{"formula": "Si diffusion along the Σ13 (31-40)[0001] symmetric tilt grain boundary in hcp Ru", "xc": "RPBE", "remark": "the same calculation in r2SCAN missed its lab check", "solute segregation energy from the preferred site in bulk ruthenium (negative for binding) [eV]": -1.36}
{"formula": "Zn diffusion along the coincidence interface of Ru(0001) with O-terminated α-quartz SiO2(0001)", "case": "13:4 supercell match, relative rotation 13.9°, with the strain (-0.9% and -0.9%) applied to SiO2", "xc": "GGA-PBEsol", "remark": "the same calculation in r2SCAN missed its lab check; an idealized interface; metastable, as the host can rebuild around the defect", "solute segregation energy from the preferred site in bulk ruthenium (negative for binding) [eV]": -1.23}
{"formula": "Zn diffusion along the coincidence interface of Ru(0001) with Si-terminated 3C-SiC(111)", "case": "4:3 supercell match, relative rotation 30°, with the strain (1.4% and 1.4%) applied to SiC", "xc": "r2SCAN meta-GGA", "remark": "this method missed its lab check; an idealized interface", "solute segregation energy from the preferred site in bulk ruthenium (negative for binding) [eV]": -0.73}
{"formula": "interfacial diffusion of Pt at the Ru(0001)/TiN(111) coincidence interface with Ti-terminated TiN", "case": "16:13 supercell match, relative rotation 13.9°, with the strain (0.3% and 0.3%) applied to TiN", "xc": "r2SCAN meta-GGA", "remark": "this method missed its lab check; an idealized interface", "solute segregation energy from the preferred site in bulk ruthenium (negative for binding) [eV]": -0.69}
{"formula": "C diffusion along the coincidence interface of Ru(0001) with N-terminated wurtzite AlN(000-1)", "case": "4:3 supercell match, relative rotation 30°, with the strain (0.5% and 0.5%) applied to AlN", "xc": "r2SCAN meta-GGA", "remark": "this method missed its lab check; an idealized interface", "solute segregation energy from the preferred site in bulk ruthenium (negative for binding) [eV]": -0.72}